Simulation summary

[PBEsol] copper cluster (3 atoms) on SiO₂ (α-cristobalite, (101) surface, 4.9 NH₂ per nm²), lowest form found, unreacted with the surface (remark: the same calculation in r2SCAN+rVV10 missed its lab check; may include a change of the surface itself; the surface is metastable, as it has a lower form): binding energy per atom relative to isolated adatoms (positive = bound) = 1.05 eV, E_detach (one atom to an isolated adatom) = 1.22 eV, formation energy per atom relative to the bulk metal = 1.97 eV, mean adsorption energy per atom relative to free atoms (positive = exothermic) = 2.11 eV
[r2SCAN+rVV10] Ru_6 cluster on the clean ZrN(100) surface, lowest form found, unreacted with the surface (remark: this method missed its lab check): binding energy per atom relative to isolated adatoms (positive = bound) = 0.67 eV, E_detach (one atom to an isolated adatom) = 0.47 eV, formation energy per atom relative to the bulk metal = 1.47 eV, mean adsorption energy per atom relative to free atoms (positive = exothermic) = 5.20 eV, reaction energy for dissociation into adsorbed fragments of 4 and 2 atoms = 1.42 eV, reaction energy for dissociation into adsorbed fragments of 3 and 3 atoms = 1.21 eV
[PBEsol] 2-atom Ru cluster on the clean buckled-dimer Si(100)-p(2×2) surface, lowest form found, including any reaction with the surface (remark: the same calculation in r2SCAN+rVV10 missed its lab check; it reacts with the surface, and a lower structure may well be missing): binding energy per atom relative to isolated adatoms (positive = bound) = 0.77 eV, formation energy per atom relative to the bulk metal = 0.89 eV, mean adsorption energy per atom relative to free atoms (positive = exothermic) = 6.88 eV
[r2SCAN+rVV10] 2-atom Sn nucleus on a Mo(110) substrate, lowest form found, unreacted with the surface (remark: this method missed its lab check): binding energy per atom relative to isolated adatoms (positive = bound) = 0.10 eV, E_detach (one atom to an isolated adatom) = 0.20 eV, mean adsorption energy per atom relative to free atoms (positive = exothermic) = 4.75 eV
[r2SCAN+rVV10] supported Fe_2 cluster on a single layer of WSe₂, lowest form found, unreacted with the surface (remark: this method missed its lab check; rests on an intact structure that is metastable against reacting with the surface): binding energy per atom relative to isolated adatoms (positive = bound) = 0.40 eV, E_detach (one atom to an isolated adatom) = 0.79 eV, formation energy per atom relative to the bulk metal = 3.21 eV, mean adsorption energy per atom relative to free atoms (positive = exothermic) = 1.67 eV
[rev-vdW-DF2] Ta_5/graphene, lowest form found, unreacted with the surface (remark: the same calculation in r2SCAN+rVV10 missed its lab check): binding energy per atom relative to isolated adatoms (positive = bound) = 3.61 eV, E_detach (one atom to an isolated adatom) = 5.00 eV, formation energy per atom relative to the bulk metal = 2.98 eV, mean adsorption energy per atom relative to free atoms (positive = exothermic) = 5.27 eV, reaction energy for dissociation into adsorbed fragments of 3 and 2 atoms = 5.96 eV
[r2SCAN+rVV10] Pt_5 adsorbed on O-for-N substituted TiN(111) (the next N layer fully replaced by O), lowest form found, unreacted with the surface (remark: this method missed its lab check; rests on an intact structure that is metastable against reacting with the surface; an idealized termination): binding energy per atom relative to isolated adatoms (positive = bound) = 1.94 eV, formation energy per atom relative to the bulk metal = 2.38 eV, mean adsorption energy per atom relative to free atoms (positive = exothermic) = 3.73 eV, reaction energy for dissociation into adsorbed fragments of 3 and 2 atoms = 3.30 eV
[RPBE] 4-atom Sn nucleus on a W(110) substrate, lowest form found, unreacted with the surface (remark: the same calculation in r2SCAN+rVV10 missed its lab check): binding energy per atom relative to isolated adatoms (positive = bound) = 0.13 eV, E_detach (one atom to an isolated adatom) = 0.16 eV, mean adsorption energy per atom relative to free atoms (positive = exothermic) = 4.01 eV, reaction energy for dissociation into adsorbed fragments of 2 and 2 atoms = 0.11 eV
[r2SCAN+rVV10] 2-atom Ta cluster on θ-TaN(0001) terminated by one monolayer of NH in the next N positions, lowest form found, including any reaction with the surface (remark: this method missed its lab check; it reacts with the surface, and a lower structure may well be missing; the program warned about an electronic state; the slab's magnetism may be an artefact; an idealized termination): binding energy per atom relative to isolated adatoms (positive = bound) = 0.23 eV, formation energy per atom relative to the bulk metal = -0.67 eV, mean adsorption energy per atom relative to free atoms (positive = exothermic) = 8.97 eV
[HSE06+D3(BJ)//r2SCAN+rVV10] In_4 cluster on α-Al₂O₃(0001) hydroxylated with 15.3 bridging OH per nm², lowest form found, unreacted with the surface (remark: the same calculation in r2SCAN+rVV10 missed its lab check): binding energy per atom relative to isolated adatoms (positive = bound) = 0.63 eV, mean adsorption energy per atom relative to free atoms (positive = exothermic) = 1.73 eV, reaction energy for dissociation into adsorbed fragments of 2 and 2 atoms = 1.44 eV
[PBEsol] 2-atom Cu nucleus on a Ta(110) substrate, lowest form found, unreacted with the surface (remark: the same calculation in r2SCAN+rVV10 missed its lab check): binding energy per atom relative to isolated adatoms (positive = bound) = 0.07 eV, E_detach (one atom to an isolated adatom) = 0.13 eV, formation energy per atom relative to the bulk metal = 0.02 eV, mean adsorption energy per atom relative to free atoms (positive = exothermic) = 4.06 eV
[RPBE] a 6-atom Mo cluster on Ir(111), lowest form found, unreacted with the surface (remark: the same calculation in r2SCAN+rVV10 missed its lab check): binding energy per atom relative to isolated adatoms (positive = bound) = 0.28 eV, E_detach (one atom to an isolated adatom) = 0.18 eV, formation energy per atom relative to the bulk metal = 0.78 eV, mean adsorption energy per atom relative to free atoms (positive = exothermic) = 4.87 eV, reaction energy for dissociation into adsorbed fragments of 3 and 3 atoms = -0.05 eV
[RPBE] Ni_2 on β-Mo₂N-structured tetragonal W₂N(001), bare surface, lowest form found, unreacted with the surface (remark: the same calculation in r2SCAN+rVV10 missed its lab check; rests on an intact structure that is metastable against reacting with the surface; the surface is metastable, as it has a lower form): binding energy per atom relative to isolated adatoms (positive = bound) = -0.26 eV, E_detach (one atom to an isolated adatom) = -0.52 eV, formation energy per atom relative to the bulk metal = 0.49 eV, mean adsorption energy per atom relative to free atoms (positive = exothermic) = 3.65 eV
[rev-vdW-DF2] Ru_5 cluster on a 1T-SnS₂ monolayer, lowest form found, unreacted with the surface (remark: the same calculation in r2SCAN+rVV10 missed its lab check; a much lower form may have been missed; rests on an intact structure that is metastable against reacting with the surface; a cluster reacted with the surface in this method; the flat form isn't level): binding energy per atom relative to isolated adatoms (positive = bound) = -0.30 eV, E_detach (one atom to an isolated adatom) = -1.80 eV, formation energy per atom relative to the bulk metal = 1.80 eV, mean adsorption energy per atom relative to free atoms (positive = exothermic) = 5.36 eV, reaction energy for dissociation into adsorbed fragments of 3 and 2 atoms = 2.74 eV
[RPBE] Ta_3 cluster on the clean TaC(100) surface, lowest form found, unreacted with the surface (remark: the same calculation in r2SCAN+rVV10 missed its lab check; rests on an intact structure that is metastable against reacting with the surface): binding energy per atom relative to isolated adatoms (positive = bound) = 1.19 eV, E_detach (one atom to an isolated adatom) = 1.62 eV, formation energy per atom relative to the bulk metal = 1.80 eV, mean adsorption energy per atom relative to free atoms (positive = exothermic) = 5.68 eV
[r2SCAN+rVV10] Pt_6 cluster on the clean AlN(101̄0) surface, lowest form found, unreacted with the surface (remark: this method missed its lab check; a larger cell may hold a lower, longer shape): binding energy per atom relative to isolated adatoms (positive = bound) = 0.89 eV, E_detach (one atom to an isolated adatom) = 1.21 eV, formation energy per atom relative to the bulk metal = 0.99 eV, mean adsorption energy per atom relative to free atoms (positive = exothermic) = 5.12 eV, reaction energy for dissociation into adsorbed fragments of 4 and 2 atoms = 1.98 eV, reaction energy for dissociation into adsorbed fragments of 3 and 3 atoms = 2.04 eV
[r2SCAN+rVV10] a 4-atom Cu cluster on Al(111), lowest form found, unreacted with the surface (remark: this method missed its lab check): binding energy per atom relative to isolated adatoms (positive = bound) = 0.49 eV, E_detach (one atom to an isolated adatom) = 0.67 eV, formation energy per atom relative to the bulk metal = 0.57 eV, mean adsorption energy per atom relative to free atoms (positive = exothermic) = 3.57 eV, reaction energy for dissociation into adsorbed fragments of 2 and 2 atoms = 0.99 eV
[PBEsol] Au_2/β-Mo₂N(001) (bare surface), lowest form found, unreacted with the surface (remark: the same calculation in r2SCAN+rVV10 missed its lab check): binding energy per atom relative to isolated adatoms (positive = bound) = -0.90 eV, E_detach (one atom to an isolated adatom) = -1.80 eV, formation energy per atom relative to the bulk metal = 0.66 eV, mean adsorption energy per atom relative to free atoms (positive = exothermic) = 3.07 eV
[r2SCAN+rVV10] 4-atom Mo nucleus on a Cu(100) substrate, lowest form found, unreacted with the surface (remark: this method missed its lab check): binding energy per atom relative to isolated adatoms (positive = bound) = 1.56 eV, E_detach (one atom to an isolated adatom) = 2.52 eV, formation energy per atom relative to the bulk metal = 1.76 eV, mean adsorption energy per atom relative to free atoms (positive = exothermic) = 4.23 eV, reaction energy for dissociation into adsorbed fragments of 2 and 2 atoms = 1.93 eV
[rev-vdW-DF2] Ta_3 cluster on the clean GaN(101̄0) surface, lowest form found, unreacted with the surface (remark: the same calculation in r2SCAN+rVV10 missed its lab check; rests on an intact structure that is metastable against reacting with the surface; the flat form isn't level): binding energy per atom relative to isolated adatoms (positive = bound) = -0.02 eV, E_detach (one atom to an isolated adatom) = 0.69 eV, formation energy per atom relative to the bulk metal = 2.00 eV, mean adsorption energy per atom relative to free atoms (positive = exothermic) = 6.26 eV
[rev-vdW-DF2] Rh_5 on β-Si₃N₄(101̄0) (4.5 NH₂ nm⁻² and 4.5 NH nm⁻²), lowest form found, unreacted with the surface (remark: the same calculation in r2SCAN+rVV10 missed its lab check; an atom lies within the surface; may include a change of the surface itself): binding energy per atom relative to isolated adatoms (positive = bound) = 1.52 eV, E_detach (one atom to an isolated adatom) = 2.03 eV
[PBEsol] Au_2 cluster on H-terminated 4H-SiC(0001) (one H per top-layer Si atom), lowest form found, including any reaction with the surface (remark: the same calculation in r2SCAN+rVV10 missed its lab check; it reacts with the surface, and a lower structure may well be missing): binding energy per atom relative to isolated adatoms (positive = bound) = 1.05 eV, formation energy per atom relative to the bulk metal = 1.38 eV, mean adsorption energy per atom relative to free atoms (positive = exothermic) = 2.36 eV
[rev-vdW-DF2] supported Cu_3 cluster on a single layer of WS₂, lowest form found, unreacted with the surface (remark: the same calculation in r2SCAN+rVV10 missed its lab check): binding energy per atom relative to isolated adatoms (positive = bound) = 0.71 eV, E_detach (one atom to an isolated adatom) = 1.00 eV, formation energy per atom relative to the bulk metal = 1.77 eV, mean adsorption energy per atom relative to free atoms (positive = exothermic) = 1.83 eV
[PBEsol] Mo_3 cluster on the clean GaAs(110) surface, lowest form found, including any reaction with the surface (remark: the same calculation in r2SCAN+rVV10 missed its lab check; it reacts with the surface, and a lower structure may well be missing): binding energy per atom relative to isolated adatoms (positive = bound) = 1.46 eV, formation energy per atom relative to the bulk metal = 1.85 eV, mean adsorption energy per atom relative to free atoms (positive = exothermic) = 5.27 eV
[r2SCAN+rVV10] a 2-atom Ti cluster on a free monolayer of MoS2, with one top S in 16 missing, lowest form found, unreacted with the surface (remark: this method missed its lab check; each separated part has a vacancy of its own; rests on an intact structure that is metastable against reacting with the surface; the flat form isn't level): binding energy per atom relative to isolated adatoms (positive = bound) = -1.08 eV, E_detach (one atom to an isolated adatom) = -2.16 eV
[RPBE] 2-atom Al cluster on bare NiSi(010), in the setting Pnma, whose b is the shortest axis, lowest form found, including any reaction with the surface (remark: the same calculation in r2SCAN+rVV10 missed its lab check; may include a change of the surface itself; it reacts with the surface, and a lower structure may well be missing; the thin slab distorts; the surface is metastable, as it has a lower form): binding energy per atom relative to isolated adatoms (positive = bound) = -0.07 eV, formation energy per atom relative to the bulk metal = -0.57 eV, mean adsorption energy per atom relative to free atoms (positive = exothermic) = 3.73 eV
[RPBE] Ag_3 cluster on the clean NiAl(110) surface, lowest form found, unreacted with the surface (remark: the same calculation in r2SCAN+rVV10 missed its lab check): binding energy per atom relative to isolated adatoms (positive = bound) = 0.02 eV, E_detach (one atom to an isolated adatom) = 0.04 eV, formation energy per atom relative to the bulk metal = 0.03 eV, mean adsorption energy per atom relative to free atoms (positive = exothermic) = 1.99 eV
[HSE06+D3(BJ)//r2SCAN+rVV10] 6-atom Mo cluster on hydroxylated monoclinic HfO2(-111), with 2.3 terminal OH and 2.3 bridging OH per nm², lowest form found, unreacted with the surface (remark: the same calculation in r2SCAN+rVV10 missed its lab check; rests on an intact structure that is metastable against reacting with the surface; the program warned about an electronic state): binding energy per atom relative to isolated adatoms (positive = bound) = 2.03 eV, mean adsorption energy per atom relative to free atoms (positive = exothermic) = 3.41 eV, reaction energy for dissociation into adsorbed fragments of 4 and 2 atoms = 3.05 eV
[RPBE] 6-atom palladium nucleus on clean WC(0001) (W-terminated), lowest form found, unreacted with the surface (remark: the same calculation in r2SCAN+rVV10 missed its lab check; a larger cell may hold a lower, longer shape): binding energy per atom relative to isolated adatoms (positive = bound) = 0.05 eV, E_detach (one atom to an isolated adatom) = 0.14 eV, mean adsorption energy per atom relative to free atoms (positive = exothermic) = 3.84 eV, reaction energy for dissociation into adsorbed fragments of 4 and 2 atoms = 0.20 eV, reaction energy for dissociation into adsorbed fragments of 3 and 3 atoms = 0.21 eV
[r2SCAN+rVV10] Mo 3-mer on monolayer hexagonal BN, lowest form found, unreacted with the surface (remark: this method missed its lab check): binding energy per atom relative to isolated adatoms (positive = bound) = 1.68 eV, E_detach (one atom to an isolated adatom) = 2.44 eV, formation energy per atom relative to the bulk metal = 4.06 eV, mean adsorption energy per atom relative to free atoms (positive = exothermic) = 1.92 eV
[r2SCAN+rVV10] a 3-atom Ir cluster on Ti(0001), lowest form found, unreacted with the surface (remark: this method missed its lab check; the slab's magnetism may be an artefact): binding energy per atom relative to isolated adatoms (positive = bound) = 0.13 eV, E_detach (one atom to an isolated adatom) = 0.26 eV, formation energy per atom relative to the bulk metal = -0.59 eV, mean adsorption energy per atom relative to free atoms (positive = exothermic) = 8.17 eV